Calculated properties

* orthorhombic WInO$_4$ in #65: r2SCAN+U rms displacement at 298 K (O, a) 0.076 Å, rms displacement at 298 K (O, b) 0.082 Å, rms displacement at 298 K (O, c) 0.067 Å
* tetragonal Ni$_2$TlS$_2$ in #139: DFT (r2SCAN) rms displacement at 298 K (Tl, c) 0.192 Å, rms displacement at 298 K (Tl, perpendicular to c) 0.184 Å, rms displacement at 298 K (Ni, c) 0.161 Å, rms displacement at 298 K (Ni, perpendicular to c) 0.094 Å, rms displacement at 298 K (S, c) 0.123 Å, rms displacement at 298 K (S, perpendicular to c) 0.113 Å
* monoclinic MoAlCa$_2$O$_6$ in #14: r2SCAN+U rms displacement at 298 K (Mo, a) 0.052 Å, rms displacement at 298 K (Mo, b) 0.052 Å, rms displacement at 298 K (Mo, c) 0.052 Å, rms displacement at 298 K (O, a) 0.076 Å, rms displacement at 298 K (O, b) 0.076 Å, rms displacement at 298 K (O, c) 0.078 Å
* Sr3TeS2 in P-3m1: r2SCAN+rVV10 rms displacement at 298 K (Sr, c) 0.097 Å, rms displacement at 298 K (Sr, perpendicular to c) 0.097 Å, rms displacement at 298 K (Te, c) 0.093 Å, rms displacement at 298 K (Te, perpendicular to c) 0.097 Å, rms displacement at 298 K (S, c) 0.098 Å, rms displacement at 298 K (S, perpendicular to c) 0.096 Å
* Nb2Pd3Se8 in Pbam: DFT (r2SCAN) rms displacement at 298 K (Pd, a) 0.095 Å, rms displacement at 298 K (Pd, b) 0.094 Å, rms displacement at 298 K (Pd, c) 0.100 Å, rms displacement at 298 K (Nb, a) 0.087 Å, rms displacement at 298 K (Nb, b) 0.088 Å, rms displacement at 298 K (Nb, c) 0.083 Å
* Na4CoTeO6 in P2/c: r2SCAN+U rms displacement at 298 K (Te, a) 0.063 Å, rms displacement at 298 K (Te, b) 0.059 Å, rms displacement at 298 K (Te, c) 0.058 Å, rms displacement at 298 K (O, a) 0.080 Å, rms displacement at 298 K (O, b) 0.079 Å, rms displacement at 298 K (O, c) 0.079 Å
* monoclinic RuK$_2$Cs$_2$O$_4$ in #12: DFT (r2SCAN) rms displacement at 298 K (Ru, a) 0.103 Å, rms displacement at 298 K (Ru, b) 0.093 Å, rms displacement at 298 K (Ru, c) 0.113 Å, rms displacement at 298 K (O, a) 0.161 Å, rms displacement at 298 K (O, b) 0.105 Å, rms displacement at 298 K (O, c) 0.159 Å
* monoclinic ScYLa$_2$O$_6$ in #14: DFT (r2SCAN) rms displacement at 298 K (La, a) 0.076 Å, rms displacement at 298 K (La, b) 0.073 Å, rms displacement at 298 K (La, c) 0.079 Å, rms displacement at 298 K (Y, a) 0.065 Å, rms displacement at 298 K (Y, b) 0.064 Å, rms displacement at 298 K (Y, c) 0.067 Å
* monoclinic SnCoS in #14: DFT (r2SCAN) rms displacement at 298 K (Co, a) 0.061 Å, rms displacement at 298 K (Co, b) 0.061 Å, rms displacement at 298 K (Co, c) 0.061 Å, rms displacement at 298 K (Sn, a) 0.070 Å, rms displacement at 298 K (Sn, b) 0.068 Å, rms displacement at 298 K (Sn, c) 0.070 Å
* hexagonal CdSrOS in #186: DFT (r2SCAN) rms displacement at 298 K (S, c) 0.117 Å, rms displacement at 298 K (S, perpendicular to c) 0.099 Å
* tetragonal Cu$_2$LuO$_4$ in #88: DFT (r2SCAN) rms displacement at 298 K (Lu, c) 0.059 Å, rms displacement at 298 K (Lu, perpendicular to c) 0.064 Å, rms displacement at 298 K (Cu, c) 0.057 Å, rms displacement at 298 K (Cu, perpendicular to c) 0.067 Å, rms displacement at 298 K (O, c) 0.065 Å, rms displacement at 298 K (O, perpendicular to c) 0.076 Å
* rhombohedral GdRbS$_2$ in #166: r2SCAN+rVV10 rms displacement at 298 K (Rb, c) 0.108 Å, rms displacement at 298 K (Rb, perpendicular to c) 0.127 Å, rms displacement at 298 K (Gd, c) 0.094 Å, rms displacement at 298 K (Gd, perpendicular to c) 0.078 Å, rms displacement at 298 K (S, c) 0.094 Å, rms displacement at 298 K (S, perpendicular to c) 0.089 Å
* tetragonal GaAgSiSe$_4$ in #82: r2SCAN+rVV10 rms displacement at 298 K (Ag, c) 0.151 Å, rms displacement at 298 K (Ag, perpendicular to c) 0.148 Å, rms displacement at 298 K (Ga, c) 0.105 Å, rms displacement at 298 K (Ga, perpendicular to c) 0.114 Å, rms displacement at 298 K (Si, c) 0.097 Å, rms displacement at 298 K (Si, perpendicular to c) 0.096 Å
* monoclinic ordered BaI$_{1.5}$Br$_{0.5}$ in #12: r2SCAN+rVV10 rms displacement at 298 K (Br, a) 0.151 Å, rms displacement at 298 K (Br, b) 0.157 Å, rms displacement at 298 K (Br, c) 0.164 Å
* hexagonal MoCrSe$_2$S$_2$ in #187: r2SCAN+rVV10 rms displacement at 298 K (Cr, c) 0.091 Å, rms displacement at 298 K (Cr, perpendicular to c) 0.076 Å, rms displacement at 298 K (Mo, c) 0.079 Å, rms displacement at 298 K (Mo, perpendicular to c) 0.060 Å, rms displacement at 298 K (Se, c) 0.091 Å, rms displacement at 298 K (Se, perpendicular to c) 0.084 Å
* hexagonal Nb$_3$Ba$_5$O$_3$F$_{20}$ in #176: DFT (r2SCAN) rms displacement at 298 K (Ba, c) 0.106 Å, rms displacement at 298 K (Ba, perpendicular to c) 0.105 Å, rms displacement at 298 K (Nb, c) 0.093 Å, rms displacement at 298 K (Nb, perpendicular to c) 0.085 Å, rms displacement at 298 K (O, c) 0.157 Å, rms displacement at 298 K (O, perpendicular to c) 0.102 Å
* Ti3Se in Cmcm: DFT (r2SCAN) rms displacement at 298 K (Ti, a) 0.072 Å, rms displacement at 298 K (Ti, b) 0.069 Å, rms displacement at 298 K (Ti, c) 0.077 Å, rms displacement at 298 K (Se, a) 0.063 Å, rms displacement at 298 K (Se, b) 0.069 Å, rms displacement at 298 K (Se, c) 0.067 Å
* NaSH in P21/m: DFT (r2SCAN) rms displacement at 298 K (S, a) 0.145 Å, rms displacement at 298 K (S, b) 0.155 Å, rms displacement at 298 K (S, c) 0.149 Å
* monoclinic MnNiDy$_2$O$_6$ in #14: r2SCAN+U rms displacement at 298 K (Dy, a) 0.066 Å, rms displacement at 298 K (Dy, b) 0.060 Å, rms displacement at 298 K (Dy, c) 0.065 Å, rms displacement at 298 K (Ni, a) 0.061 Å, rms displacement at 298 K (Ni, b) 0.061 Å, rms displacement at 298 K (Ni, c) 0.059 Å
* Cs3NaPb4 in Cmcm: DFT (r2SCAN) rms displacement at 298 K (Cs, a) 0.211 Å, rms displacement at 298 K (Cs, b) 0.210 Å, rms displacement at 298 K (Cs, c) 0.211 Å, rms displacement at 298 K (Na, a) 0.201 Å, rms displacement at 298 K (Na, b) 0.215 Å, rms displacement at 298 K (Na, c) 0.199 Å
* rhombohedral YCe$_3$La$_4$N$_8$ in #166: DFT (r2SCAN) rms displacement at 298 K (N, c) 0.093 Å, rms displacement at 298 K (N, perpendicular to c) 0.094 Å
* orthorhombic BaCoSe$_2$O$_6$ in #62: r2SCAN+U rms displacement at 298 K (Se, a) 0.087 Å, rms displacement at 298 K (Se, b) 0.084 Å, rms displacement at 298 K (Se, c) 0.094 Å, rms displacement at 298 K (O, a) 0.110 Å, rms displacement at 298 K (O, b) 0.117 Å, rms displacement at 298 K (O, c) 0.122 Å
* CaMgGe in Pnma: DFT (r2SCAN) rms displacement at 298 K (Ca, a) 0.097 Å, rms displacement at 298 K (Ca, b) 0.103 Å, rms displacement at 298 K (Ca, c) 0.099 Å, rms displacement at 298 K (Mg, a) 0.102 Å, rms displacement at 298 K (Mg, b) 0.096 Å, rms displacement at 298 K (Mg, c) 0.098 Å
* scheelite-type calcium selenate: DFT (r2SCAN) rms displacement at 298 K (Ca, c) 0.088 Å, rms displacement at 298 K (Ca, perpendicular to c) 0.087 Å, rms displacement at 298 K (Se, c) 0.076 Å, rms displacement at 298 K (Se, perpendicular to c) 0.067 Å, rms displacement at 298 K (O, c) 0.096 Å, rms displacement at 298 K (O, perpendicular to c) 0.092 Å
* TmAgTe2 in P-421m, tetragonal: r2SCAN+rVV10 rms displacement at 298 K (Ag, c) 0.157 Å, rms displacement at 298 K (Ag, perpendicular to c) 0.155 Å, rms displacement at 298 K (Tm, c) 0.104 Å, rms displacement at 298 K (Tm, perpendicular to c) 0.106 Å, rms displacement at 298 K (Te, c) 0.105 Å, rms displacement at 298 K (Te, perpendicular to c) 0.108 Å
* monoclinic RhAg$_2$SrF$_8$ in #10: DFT (r2SCAN) rms displacement at 298 K (Rh, a) 0.095 Å, rms displacement at 298 K (Rh, b) 0.083 Å, rms displacement at 298 K (Rh, c) 0.092 Å, rms displacement at 298 K (F, a) 0.136 Å, rms displacement at 298 K (F, b) 0.121 Å, rms displacement at 298 K (F, c) 0.125 Å
* orthorhombic ZrHf$_2$N$_4$ in #63: DFT (r2SCAN) rms displacement at 298 K (N, a) 0.061 Å, rms displacement at 298 K (N, b) 0.063 Å, rms displacement at 298 K (N, c) 0.072 Å
* K2MnTe2 in Ibam: r2SCAN+rVV10 rms displacement at 298 K (K, a) 0.175 Å, rms displacement at 298 K (K, b) 0.170 Å, rms displacement at 298 K (K, c) 0.157 Å, rms displacement at 298 K (Mn, a) 0.138 Å, rms displacement at 298 K (Mn, b) 0.140 Å, rms displacement at 298 K (Mn, c) 0.131 Å
* orthorhombic Ba$_2$GdC$_2$O$_6$F$_3$ in #60: DFT (r2SCAN) rms displacement at 298 K (Ba, a) 0.097 Å, rms displacement at 298 K (Ba, b) 0.090 Å, rms displacement at 298 K (Ba, c) 0.083 Å, rms displacement at 298 K (Gd, a) 0.079 Å, rms displacement at 298 K (Gd, b) 0.084 Å, rms displacement at 298 K (Gd, c) 0.076 Å
* trigonal RuZrCaO$_6$ in #163: DFT (r2SCAN) rms displacement at 298 K (O, c) 0.104 Å, rms displacement at 298 K (O, perpendicular to c) 0.096 Å
* monoclinic IrSbSe$_4$ in #12: r2SCAN+rVV10 rms displacement at 298 K (Se, a) 0.095 Å, rms displacement at 298 K (Se, b) 0.080 Å, rms displacement at 298 K (Se, c) 0.083 Å
* monoclinic SnCuLa$_2$O$_6$ in #11: DFT (r2SCAN) rms displacement at 298 K (Sn, a) 0.059 Å, rms displacement at 298 K (Sn, b) 0.057 Å, rms displacement at 298 K (Sn, c) 0.060 Å, rms displacement at 298 K (O, a) 0.085 Å, rms displacement at 298 K (O, b) 0.086 Å, rms displacement at 298 K (O, c) 0.092 Å